DFT results

the gas-phase dissociative electron attachment e⁻ + HfH(NMe2)2 → Hf(NMe2)2⁻ + H; PBE0-D3(BJ)//ωB97X-D3(BJ) (remark: not checked against measurements); thermodynamic energy threshold E_thr at 0 K 2.96 eV
Σ3 (111)[1-10] symmetric tilt CSL boundary in CsCl-type RhAl with Rh substituted by Ge, replacing Rh at the most compressed boundary site, coverage of one solute atom per 0.61 nm²; DFT (r2SCAN) (remark: not checked against measurements; the solute relaxes over 1 Å off that site); ΔE_seg from a substitutional site in bulk RhAl (negative = attractive) -2.00 eV
Ti substituting for Co at the coincidence interface of Si-terminated CoSi2(111) with two sheets of graphene, one solute atom per 1.10 nm², matched at 3:7 surface cells, rotated by 10.9°, graphene strained by 0.1% and 0.1%; r²SCAN+rVV10 (remark: not checked against measurements; an idealized interface, with no sites tried inside the graphene; a lower, rearranged form isn't counted); segregation energy from its most stable form, off the lattice sites beside an empty Co site, in bulk CoSi2 (negative if bound) (most stable site) -0.25 eV
amorphous ternary oxide containing indium and gallium in a mole ratio of 1 to 2, Ga atom (bonded to 4 O; 2.38 Å from the defect) at interstitial H (charge +1; as a hydroxyl; nearest metals Ga at 2.4 Å, Ga at 2.5 Å, In at 2.6 Å, Ga at 2.9 Å and In at 3.3 Å); DFT (r2SCAN) (remark: not checked against measurements; a learned potential made the glass; includes a lasting rearrangement of the glass; without the cell's charged background, about 0.2 eV higher per unit of positive charge; with the core hole its sign may differ); initial-state ΔBE(Ga 1s) vs. the Ga mean in the defect-free film 0.02 eV; initial-state Ga 1s core-level binding energy shift relative to the same atom in the defect-free structure 0.01 eV
O vacancy decorated with 2 H atoms near the amorphous Al₂O₃/amorphous SiO₂ interface, in the amorphous Al₂O₃, 5.2 Å away from interface 1; hybrid DFT (HSE06) (remark: one site in one model; a metastable level; the passivant doesn't stay bonded at the defect; this method missed its lab check); trap energy E_T − E_V for the +1/0 transition, with respect to the a-Al₂O₃ valence band 1.74 eV
In₂O₃ with an amorphous structure, O atom (bonded to 3 In; 3.40 Å from the defect) at interstitial H (charge -1; as a hydroxyl; nearest metals In at 2.6 Å, In at 2.7 Å, In at 2.7 Å, In at 2.8 Å and In at 2.9 Å); HSE06 on r²SCAN geometries (remark: such values missed their lab check; a learned potential made the glass; it may ionize in a larger cell; metals trap two of the electrons, and in HSE06 such forms are almost never as stable as charge +1; includes a lasting rearrangement of the glass); C_Q (e²qQ/h) of ¹⁷O 4.56 MHz
a free-standing (111) film of 10 cation layers cut from polar orthorhombic (Pca21) Hf0.5Zr0.5O2, polar axis c, Hf and Zr in alternate planes, with 4 H2O taken up on each face and 1 × (H⁺ taken off on the positive face and H⁺ added on the negative face) per 45 Å² cell; r²SCAN+rVV10 (remark: not checked against measurements; some molecules are loosely bound and turn easily; sensitive to the arrangement of H); E_vac(P+ face) − E_vac(P− face) 0.84 eV; change in ionization potential relative to the bare film (from the bulk VBM, averaged over both surfaces) -1.84 eV
rupture of the Si–O linkage of Si(OH)₃-OH by H₃PO₄ acting together with H₃O⁺ in water, extra explicit H2O: 3, etchant: 1 mol/L, preassociated, mechanism: associative, path: alternative to lowest found; PBE0-D3(BJ)/SMD//B3LYP-D4 (remark: this method missed its lab check); largest free energy barrier at 25 °C measured from the reactants or any preceding minimum 64.9 kJ/mol
GaF₃(01-12) with a single GaF₃ unit added, reaction Ga(PMe3)* + PMe3(g) → Ga(PMe3)2* at the added Ga atom (originally bonded to 6 F), 2.01 nm^2 surface supercell; HSE06-D3(BJ)//r²SCAN+rVV10 (remark: not checked against measurements; a state may be metastable); ΔE_uptake of the ligand -1.56 eV
quartz-type germanium(IV) oxide, nitrogen at the oxygen position paired with nitrogen at the oxygen position (N_O–N_O), charge +1, spin 1/2, about C1 symmetry, nucleus: Ge with 3 O at 1.72 to 1.74 Å and 1 N at 1.95 Å, 1.95 Å from the atom with the most spin; r²SCAN on HSE06 geometries; nuclear quadrupole coupling constant C_Q of ⁷³Ge -45.2 MHz; local spin population from Voronoi analysis -0.001 electrons
amorphous 1:4:1 indium-gallium-zinc oxide, O atom (bonded to 3 Ga; 2.58 Å from the defect) at an O vacancy holding one H (charge +1; as H on metal; the missing O was bonded to 1 In and 3 Ga; nearest metals Ga at 1.9 Å, Ga at 2.1 Å, Ga at 2.5 Å, In at 2.5 Å and Ga at 3.2 Å); HSE06 on r²SCAN geometries (remark: such values missed their lab check; a learned potential made the glass); C_Q (e²qQ/h) of ¹⁷O 5.51 MHz
hafnium(IV) silicate (HfSiO₄) (I4₁/amd), fluorine at the oxygen position paired with fluorine at the oxygen position (F_O–F_O), charge +1, spin 1/2, about C2 symmetry, nucleus: Hf with 8 O at 2.11 to 2.31 Å, 5.52 Å from the atom with the most spin, mean of 2 alike; DD-PBE0 on HSE06 geometries (remark: this charge is never the stable one; the isotropic part lacks core polarization); ¹⁷⁷Hf Fermi contact hyperfine interaction 2.24 MHz; axial part (A∥ − A_iso)/2 of the ¹⁷⁷Hf hyperfine tensor 0.12 MHz
an interstitial N2 molecule in amorphous InGaZnO4 of low density (5.24 g/cm³); HISS (remark: a learned potential made the glass; not checked against measurements; a lower hop is often missed; one hop doesn't show how mobile it is; the sites that gave a value needn't be typical); standard deviation across sites adjoining voids of the lowest barrier height ΔE‡ for one-step relocation of N₂ (net charge 0) 1.48 eV
clean tantalum (110) surface, ordered monolayer of the amine C18H39N (R-NH2 → RNH2*, R = octadecyl), molecules packed at 3.72 per nm², 2 to a cell; optB88-vdW on rev-vdW-DF2 geometries (remark: not checked against measurements); reaction energy per molecule relative to the uncoated surface and gas-phase molecules (negative = favorable) -3.15 eV
Ce-doped InGaZnO₄ (R3m, 11.1% of In sites substituted, 1.4×10²¹ cm⁻³), layered Ga/Zn ordering, periodically repeated neutral impurities, r2SCAN lattice of the pure host crystal, spin-orbit coupling not included; TASK on r²SCAN geometries (remark: the same calculation in HSE06 missed its lab check; dopant states pin the Fermi level, so the carrier count is an estimate); E_F − E_V 3.442 eV; shift of the absorption edge to higher energy 0.776 eV; optical m* for n-type carriers 0.367 m₀; ħω_p 1.26 eV
hydroxylated m-HfO₂(-111) termination (per nm²: 2.3 terminal OH, 2.3 μ-OH, 2.3 H₂O), surface O atom (bonded to H and Hf, and to Sn of the adsorbate; level with the adsorbate-free surface's top heavy atom; one of 2 alike) beside reacted Sn(NMe2)4 (turned into C8H25N4Sn (with H from the slab, on Hf and O)), coverage = 0.76/nm2; r²SCAN+rVV10 (remark: other products may be lower); bond length d(O-H) 0.96 angstrom; bond length d(O-Hf) 2.19 angstrom; O(surface)-Sn(adsorbate) bond distance 2.11 angstrom
bare Ge(100), with buckled dimers (p(2×2)), reaction ZrCp(NMe2)3 → Zr(C5H5)(NMe2)2* + NMe2* (dissociative adsorption), periodic surface cell, 1.28 nm²; rev-vdW-DF2//r²SCAN+rVV10 (remark: r2SCAN+rVV10 missed its lab check on barriers; a higher saddle may lie on the way; the saddle covers only a later part of the step; the saddle covers only part of the step); reverse activation barrier E_a(rev) 0.22 eV
gas-phase reaction Sc(N(CH₃)₂)3 + HCOOH → Sc(N(CH₃)₂)2(HCOO) + HN(CH₃)₂; ωB97M-V//ωB97X-D3(BJ) (remark: this method missed its lab check on transition metals' reaction enthalpies); ΔH of reaction at 298 K -163.0 kJ/mol; Gibbs free energy of reaction at 100 °C and 1 bar -163.5 kJ/mol; Gibbs free energy of reaction at 200 °C and 1 bar -163.8 kJ/mol; Gibbs free energy of reaction at 300 °C and 1 bar -164.2 kJ/mol; Gibbs free energy of reaction at 400 °C and 1 bar -164.6 kJ/mol
gaseous NiC16H40O8Sb2, the monomer of Ni2(C8H20O4Sb)4, from the P-1 crystal, 1 f.u. per primitive cell; rev-vdW-DF2; permanent electric dipole moment (μ) 2.23 D
bare wurtzite ZnO(10-10), reaction AlCl3 → AlCl2* + Cl* (dissociative adsorption), slab area 1.34 nm² per cell; r²SCAN+rVV10; calculated pre-reaction bandgap of the thin slab with surface states included 1.23 eV; calculated band gap of the thin slab at the transition state (surface states included) 1.26 eV; calculated E_gap (thin slab, incl. surface states, products adsorbed) 1.23 eV
Q³ α-cristobalite SiO₂(101) surface (4.9 SiOH nm⁻²), band of the bend of OH bonded to B (mixed with the B-O stretch of OH bonded to B; the lower in wavenumber of 2 such; one mode per cell) at the reacting site before the step B-O-H* + HfCl4 → B-O-HfCl3* + HCl (earlier: BCl3 binds at O-H and loses Cl as HCl, then H2O replaces the grafted group's Cl with OH, releasing HCl (twice)), supercell cross-section 1.6 nm²; DFT-PBEsol (remark: not checked against measurements; rough, from few k-points); sum of the two in-plane components of the infrared intensity per cell 36 km/mol
ferroelectric Pca2_1 ZrO₂(001) film sandwiched between Mo(110) electrodes under short-circuit conditions, 8 cation planes thick, bcc Mo strained to fit the film, abrupt single-domain model, polarization counted from cubic fluorite, with 1/2 O removed and 1/2 N added for each outermost cation at its top interface, polarized away from the top interface, at the interface that the polarization points away from; r²SCAN+rVV10 (remark: not checked against measurements); maximum height of the film's O atoms above its outermost cation plane 1.69 angstrom
amorphous SiO_x (x = 1.75) in a supercell of composition Si₄₀O₇₀, reaction Si-Si + NH3 → Si-NH2 + H-Si of one molecule with one Si-Si bond, one typical bond, r = 2.31 Å, attacked Si with CN_O = 3 and CN_Si = 1, leaving Si with CN_O = 3 and CN_Si = 1, leaving-atom angles to the bond 104°/112°/113°; r²SCAN on r²SCAN+rVV10 geometries (remark: not checked against measurements; the glass is a bond-switching model; other bonds change too); insertion energy of the intact molecule from the gas phase to a site beside the bond in the empty glass 0.68 eV
amorphous-phase TeO₂, reaction Te-O + HF → Te-F + H-O of one molecule with one Te-O bond, a single typical 1.99 Å bond between the attacked Te (bound to 4 O) and the leaving O (bound to 2 Te, bond angle 126°); r²SCAN+rVV10 (remark: a learned potential made the glass; other bonds change too; the molecule splits at another bond first; the attacked bond doesn't fully break); ΔE_ZPE for the reaction (starting from the free gas and the empty glass) 0.09 eV
1 ML H(fcc)/Ru(0001), Cl atom (bonded to In; one of 3 alike) of intact adsorbed InCl3, coverage = 0.99/nm2; RPBE ΔSCF on r²SCAN+rVV10 geometries (remark: its lab check passed, but had no case like this); binding energy of the Cl 2p3/2 photoemission line (zero at the Fermi level, calibrated using one measured line) 197.44 eV
monoclinic ZrO2 (P21/c), Y on Zr's site next to Y on Zr's site, in its lowest form at each charge; DFT (r2SCAN) (remark: the pair may not be bound; its two charges lie on unlike sites or axes; not checked against measurements); E(2−/0) - E_VBM 0.34 eV; pressure coefficient of the (0/-2) transition level relative to the valence band maximum 9 meV/GPa; d[E_C − ε(0/-2)]/dP -8 meV/GPa
trisilicon tetranitride (Si₃N₄) (P31c), α-Si₃N₄ prototype, [0001] shear on (11-20), all other stresses held at zero; RPBE (remark: the indices depend on the axes' setting, which may be turned 180° about c from the usual one); τ_true(γ = 1.4%) 1.73 GPa; τ_true(γ = 3.5%) 4.33 GPa; τ_true(γ = 7%) 8.64 GPa; τ_true(γ = 10.5%) 12.9 GPa; τ_true(γ = 14%) 16.9 GPa; τ_true(γ = 17.5%) 20.7 GPa
gas-phase reaction Ta(CH₃O)₃Cl₂ + CH₃OH → Ta(CH₃O)₄Cl + HCl; ωB97M-V//ωB97X-D3(BJ); Eckart tunneling correction factor for the highest transition state at 100 °C 1; Eckart tunneling correction factor for the highest transition state at 200 °C 1; Eckart tunneling correction factor for the highest transition state at 300 °C 1; Eckart tunneling correction factor for the highest transition state at 400 °C 1
gas-phase oxidative addition NbCp(CO)3 + SiH2Cl2 → Nb(SiH2Cl)CpCl(CO)3; ωB97X-D3(BJ); separation in the product of the silicon and chlorine atoms whose bond was cleaved 2.86 angstrom; Mayer's bond order for the ruptured silicon-chlorine bond in the reaction product 0.06; distance between the newly bonded Nb and Si atoms in the product 2.61 angstrom; Mayer bond index for the Nb-Si bond formed in the product 0.85; distance between the newly bonded Nb and Cl atoms in the product 2.50 angstrom; Mayer bond index for the Nb-Cl bond formed in the product 1.02
InGaZnO₄ (R3m) doped with tantalum to 4.9×10²⁰ atoms/cm³ (4% of the gallium sites), layered Ga/Zn ordering, periodically repeated neutral impurities, r2SCAN lattice of the pure host crystal, spin-orbit coupling not included; TASK on r²SCAN geometries (remark: the same calculation in HSE06 missed its lab check); calculated ΔE_g (undoped host, same electron density, jellium background) -0.027 eV; absorption-edge blueshift for the pristine host with as many added electrons and a uniform compensating background 1.041 eV; Drude effective mass of the pure host with as many conduction electrons on a homogeneous positive background 0.417 m₀; bare plasma frequency ω_p of the dopant-free host with equally many electrons in jellium 1.80 eV
rhombohedral lanthanum aluminium oxide (R-3c), lanthanum vacancy paired with silicon at the aluminum position (V_La–Si_Al), ground-state structure at each charge state q; hybrid DFT (HSE06) (remark: rough, as the host's stress is far from linear; the supercell may bias an open shell's anisotropy; its two charges lie on unlike sites or axes; it may have changed its form; not checked against measurements); Fermi level above E_V at which the stable charge state changes between -1 and -2, for the lowest-energy defect orientation at +1% strain under uniaxial stress along [100] 0.671 eV
reaction Cu(Cp)* → Cu* + (Cp)* on Cu(111); harmonic transition-state theory on optB88-vdW//rev-vdW-DF2 (remark: the same calculation in rev-vdW-DF2 missed its lab check on barriers); log10 k_fwd (s⁻¹) at 200 °C 7.3; log10 k_fwd (s⁻¹) at 300 °C 8.2; log10 k_fwd (s⁻¹) at 400 °C 8.8; log10 of the site-normalized backward rate constant in s⁻¹ at unit coverages, 300 °C 9.8